Calculations on Zr3IrCu2Al3 (space group P-62m, no. 189) with r2SCAN yield an unscreened Drude plasma energy of 2.92 eV, a lowest unscreened intraband plasma energy over electric-field directions of 2.52 eV, a lowest plasmon excitation energy of 16.32 eV, a plasmonic quality factor −ε1/ε2 at 633 nm of 0.00, a percentage of solar radiation absorbed by an opaque slab of 46 % and a light transmittance τv of a 10 nm layer of 26 %.
With r2SCAN, we obtain for ReGe2 (space group C2/m) an unscreened Drude plasma energy of 1.91 eV, a lowest unscreened intraband plasma energy over electric-field directions of 1.43 eV, a lowest plasmon excitation energy of 20.55 eV, a percentage of solar radiation absorbed by an opaque slab of 56 %, a light transmittance τv of a 10 nm layer of 33 % and a width of the hyperbolic frequency range of 0.00 eV.
Calculations on BaMgAg2Zn (space group Imm2, no. 44) with r2SCAN yield an unscreened Drude plasma energy of 4.69 eV, a lowest unscreened intraband plasma energy over electric-field directions of 4.47 eV, a lowest plasmon excitation energy of 8.26 eV, a plasmonic quality factor −ε1/ε2 at 633 nm of 1.1, a percentage of solar radiation absorbed by an opaque slab of 26 % and a light transmittance τv of a 10 nm layer of 38 %.
With r2SCAN, we obtain for Ba2Pd6GaSi (space group C2/m, no. 12) an unscreened Drude plasma energy of 3.02 eV, a lowest unscreened intraband plasma energy over electric-field directions of 2.68 eV, a percentage of solar radiation absorbed by an opaque slab of 48 %, a light transmittance τv of a 10 nm layer of 25 %, a width of the hyperbolic frequency range of 0.00 eV and an average imaginary part of the interband relative permittivity (800–2500 nm) of 24.
Calculations on D03 TbMg3 with r2SCAN yield an unscreened Drude plasma energy of 4.68 eV, a lowest plasmon excitation energy of 11.42 eV, a plasmonic quality factor −ε1/ε2 at 633 nm of 0.07, a percentage of solar radiation absorbed by an opaque slab of 39 %, a light transmittance τv of a 10 nm layer of 24 % and an average imaginary part of the interband relative permittivity (800–2500 nm) of 27.
With r2SCAN+rVV10, we obtain for Ba2SbTe5 (space group I4mm, no. 107) an unscreened Drude plasma energy of 4.23 eV, a lowest unscreened intraband plasma energy over electric-field directions of 1.07 eV, a lowest plasmon excitation energy of 12.86 eV, a percentage of solar radiation absorbed by an opaque slab of 53 %, a light transmittance τv of a 10 nm layer of 56 % and a width of the hyperbolic frequency range of 1.08 eV.
With r2SCAN, we obtain for WFe4Al (space group F-43m, no. 216) an unscreened Drude plasma energy of 3.09 eV, a lowest plasmon excitation energy of 20.14 eV, a percentage of solar radiation absorbed by an opaque slab of 39 %, a light transmittance τv of a 10 nm layer of 15 % and an average imaginary part of the interband relative permittivity (800–2500 nm) of 53.
With r2SCAN, we obtain for Pd3B (space group P6322, no. 182) an unscreened Drude plasma energy of 5.33 eV, a lowest unscreened intraband plasma energy over electric-field directions of 5.07 eV, a lowest plasmon excitation energy of 21.91 eV, a plasmonic quality factor −ε1/ε2 at 633 nm of 0.41, a percentage of solar radiation absorbed by an opaque slab of 37 % and a light transmittance τv of a 10 nm layer of 29 %.